Computed values

| crystal | case | theory | remark | result |
|---|---|---|---|---|
| a free-standing (011) film of 8 cation layers cut from polar orthorhombic (Pca21) Hf0.5Zr0.5O2 | polar axis c, Hf and Zr in alternate planes, with 3 H2O taken up on each face and 1 × (H⁺ taken off on the positive face and H⁺ added on the negative face) per 37 Å² cell | r2SCAN on r2SCAN+rVV10 geometries | not checked against measurements | surface energy (mean of both faces, relative to the crystal and free H2O at 0 K) -0.13 J/m²; energy relative to the bulk monoclinic (P21/c) phase and free H2O at 0 K 16.9 meV per cation; energy of the crystal that it was cut from relative to the bulk monoclinic (P21/c) phase 54.6 meV per cation |
| free-standing (110) slab of monoclinic (P21/c) HfO2 with 8 cation layers | with 3 × (O added as a peroxide) on each face per 38 Å² cell | one-shot HSE06 on r2SCAN+rVV10 orbitals and geometries | not checked against measurements | surface energy (mean of both faces, relative to the crystal and free O2 at 0 K) 2.42 J/m²; energy relative to the bulk monoclinic (P21/c) phase and free O2 at 0 K 714.4 meV per cation; energy change from the bare film (per O added as a peroxide, taking up O2, negative if favorable) 0.711 eV; change in ionisation energy from the bare film (from the bulk band edge, mean of both faces) 1.79 eV |
| a free-standing (110) film of 8 cation layers cut from monoclinic (P21/c) ZrO2 | with 1 NH3 taken up on each face per 39 Å² cell | one-shot HSE06 on r2SCAN+rVV10 orbitals and geometries | not checked against measurements | surface energy (mean of both faces, relative to the crystal and free NH3 at 0 K) 0.86 J/m²; energy relative to the bulk monoclinic (P21/c) phase and free NH3 at 0 K 259.1 meV per cation; energy change from the bare film (per NH3 taken up, negative if favorable) -1.228 eV |